Computed values

Q: What does MACE-MPA-0 (machine-learned potential) give for a sheet of In4Se3S?
A: The energy of formation is -0.53 eV per atom.